Computed values

With MACE-MPA-0 (machine-learned potential), we obtain for monoclinic NiMo₃ (space group P2/m, No. 10) a bulk modulus B_0 of 245 GPa.
With r2SCAN+SOC, we obtain for orthorhombic HgPb₃STe₃ (space group Pmm2, No. 25) (remark: doubtful: it includes the strain energy of another functional's geometry) an E_form of -0.33 eV/atom.
With CHGNet 0.3.0 (machine-learned potential), we obtain for orthorhombic CoNiGeSi (space group Pmn2₁, No. 31) a volume per atom of 12.7 A^3/atom.
Calculations on tetragonal BaFe₂F₈ (space group I422, No. 97) with PBE+U yield a magnetic moment of 0.00 μB/atom.
With SevenNet-0+D3(BJ) (machine-learned potential), we obtain for trigonal GeSi₃O₈ (space group P321, No. 150) (P321 order with 50% unlike pairs) an E_form of -2.53 eV/atom.
Calculations on alpha-tin monoxide (space group P4/nmm, No. 129) (+0.8% biaxial strain in the (001) plane) with revPBE+D3(BJ) yield a lowest Γ-point phonon frequency excluding acoustic modes (imaginary reported as negative) of 104.6 1/cm.
With r2SCAN+rVV10, we obtain for monoclinic GdGaAl₂O₆ (space group Cm, No. 8) a calculated band gap E_g of 3.64 eV.
Calculations on monoclinic HfZrTi₂Si₄ (space group Pm, No. 6) (+3% uniaxial strain along [001]) with PET-OMAD-S (machine-learned potential) yield an elastic strain energy of 6.789 meV/atom and an axial stress under uniaxial loading (tensile positive) of 4.435 GPa.
With PBE, we obtain for monoclinic CSiO₄ (space group P2₁, No. 4) an average distance from the C site to its 4 nearest neighbors of 1.415 angstrom.
With PBE+U, we obtain for orthorhombic Rb₂Ni₆O₇ (space group Pnnm, No. 58) an E_form of -1.12 eV/atom.
Calculations on zinc-blende SnGe (-1% biaxial strain in the (110) plane) with LDA yield an electronic density of states near the Fermi level (within about 0.2 eV) of 0.041 states/eV per atom, an elastic strain energy of 1.936 meV/atom and a mean biaxial stress (tension positive) of -1.120 GPa.
Calculations on tetragonal EuSm₂S₄ (space group I4̄2d, No. 122) with PBE+U yield a volume per atom of 22.6 A^3/atom.
With PET-OMat-S (machine-learned potential), we obtain for half-Heusler TaFeSb (space group F4̄3m, No. 216) (+1% biaxial strain in the (001) plane) a volume per atom of 17.8 A^3/atom.
Calculations on orthorhombic Pb₂FeTaO₆ (lead iron tantalate) (space group Pmm2, No. 25) with PBE (remark: not the ground state) yield an a-axis lattice constant of 3.981 angstrom, a lattice constant b of 8.270 angstrom, a length of lattice vector c of 4.066 angstrom, a density of 9.269 g/cc, an avg. NN distance r_NN of 2.055 angstrom and a smallest first-neighbour distance of lead of 2.480 angstrom.
Calculations on trigonal ZrMo₂O₈ (zirconium molybdate) (space group P3̄m1, No. 164) with PBE+D3(BJ) yield a static relative permittivity of 12.3.
With r2SCAN, we obtain for MgZnSn4O10 (space group Amm2) an elastic-constant Debye temperature T_D of 464.6 K.
With PBE, we obtain for rhombohedral AgLaO₂ (space group R3̄m, No. 166) (remark: doubtful) a direction-averaged hole mass m_h (harmonic mean) of 0.961 mₑ.
With PBEsol, we obtain for tetragonal AgV₂Sb₃ (space group P4̄m2, No. 115) (remark: without LO-TO splitting) a maximum zone-center phonon frequency (no LO-TO splitting) of 246 1/cm.
With r2SCAN, we obtain for tetragonal Cs₂AuPBr₆ (space group P4/mmm, No. 123) an a-axis lattice constant of 5.281 angstrom, a length of lattice vector c of 11.44 angstrom, a density of 5.065 g/cc and an avg. NN distance r_NN of 2.840 angstrom.
Calculations on hexagonal LaKO₂ (space group P6₃/mmc, No. 194) (at 0.5 GPa) with HSE06@PBE yield a calculated band gap E_g of 2.56 eV.
Calculations on a sheet of CrOBr with PBEsol yield an avg. NN distance r_NN of 2.126 angstrom, a thickness t measured between outermost atomic centres of 5.316 angstrom, an a-axis lattice constant of 3.254 angstrom, a lattice constant b of 3.832 angstrom and an average distance from the Br site to its 2 nearest neighbors of 2.450 angstrom.
Calculations on FeMn2Ni3 (space group P4mm) with vdW-DF yield an electronic density of states near the Fermi level (within about 0.2 eV) of 1.349 states/eV per atom, a spin polarisation near the Fermi level of 23.22 % and a maximum atom-resolved spin moment of 2.120 μ_B.
Calculations on wurtzite indium nitride (space group P6₃mc, No. 186) (+1.5% biaxial strain in the (0001) plane) with PBEsol yield an a-axis lattice constant of 3.584 angstrom, a length of lattice vector c of 5.634 angstrom, a density of 6.827 g/cc, an avg. NN distance r_NN of 2.168 angstrom, a smallest first-neighbour distance of indium of 2.168 angstrom and a longest center-to-vertex distance in the In coordination polyhedron of 2.169 angstrom. As measured, unstrained InN (P63mc) has a density of 6.88 g/cm³. As measured, unstrained InN (hexagonal, P63mc) has a = 3.533, c = 5.693 Å.
Calculations on tetragonal Pt₃Au₅ (space group P4mm, No. 99) (on the lattice of Ni3Au5) with PBE yield a calculated band gap E_g of 0.00 eV.